Within r2SCAN+U, KCeCdCl6 (P-31c) is found to have an average atomic basin volume of potassium from Bader analysis of 22.6 Å³, an average atomic basin volume of cerium from Bader analysis of 20.3 Å³, an average atomic basin volume of cadmium from Bader analysis of 16.0 Å³ and an average atomic basin volume of chlorine from Bader analysis of 36.2 Å³.
Within r2SCAN meta-GGA, tetragonal Hf2NbRh (P4/mmm) is found to have a Re εr at 633 nm wavelength of -5.7 and an imaginary permittivity ε″ at 633 nm of 21.
NaGdPd2F8 (I422) was studied in r2SCAN meta-GGA, where its electron effective mass in the ab plane equals 3.1 mₑ and its electron effective mass along [001] equals 1.1 mₑ.
orthorhombic BaSrMnTe3 (Cmcm) was studied in r2SCAN+rVV10 shifted to the HSE06 gap, where its calculated E_onset − Eg equals 0.48 eV, its lowest photon energy with direct absorption coefficient α_dir ≥ 10 μm⁻¹ equals 2.84 eV, its direct-transition absorption coefficient α(589 nm) equals 0.00 per μm and its ideal solar cell efficiency η (thickness L = 0.5 μm, direct absorption) equals 10.5 %.
orthorhombic ErAu (Cmcm) was studied in r2SCAN meta-GGA (remark: 4f levels left out), where its calculated energy gap equals 0.00 eV.
Within r2SCAN meta-GGA, hexagonal NaGaGe (P6_3/mmc) is found to have an n-type DOS effective mass of 2.0 mₑ, a 300 K effective density of conduction-band states NC of 6.9e+19 per cm³, a ΔE to next CB of 0.66 eV, an effective mass (holes) of 0.34 mₑ, a hole density-of-states effective mass of 1.3 mₑ and an effective density of states in the valence band at room temperature of 3.6e+19 per cm³.
Within HSE06 hybrid DFT, orthorhombic Fr2Cu2HfSe4 (C222) is found to have a calculated energy gap of 2.73 eV.
rhombohedral Cs2LiScBr6 (R-3m) was studied in r2SCAN+rVV10, where its electron effective mass m* equals 5.90 mₑ.
monoclinic CaTi2WO8 (C2/m) was studied in r2SCAN meta-GGA, where its effective mass of electrons along the crystallographic b axis equals 1.0 mₑ, its electron effective mass at 15° from [101] equals 2.1 mₑ and its electron effective mass at 10° from [10−1] equals 2.3 mₑ.
Within HSE06 hybrid DFT, Rb2TcH9 (P-62m) is found to have a calculated energy gap of 6.04 eV.
Within r2SCAN meta-GGA, orthorhombic Rh8SbTe2 (Immm) is found to have a per-atom electron population of the occupied Rh(4d) states of 8.4, a Rh 4d-band center vs. EF (occupied states) of -2.65 eV, a per-atom electron population of the occupied Sb(5s) states of 1.5, a Sb 5s-band center vs. EF (occupied states) of -11.03 eV, a per-atom electron population of the occupied Sb(5p) states of 3.1 and a Sb 5p-band center vs. EF (occupied states) of -5.23 eV.
Within r2SCAN meta-GGA, triclinic BaSrYNbO6 (P-1) is found to have a Vzz(Ba) of 1.95 ×10²¹ V/m², an EFG asymmetry (Ba) of 0.91, a Ba NQCC (absolute value) of 11.1 MHz, a highest-frequency Ba NQR line of 6.29 MHz, a Vzz(Sr) of -6.83 ×10²¹ V/m² and an EFG asymmetry (Sr) of 0.39.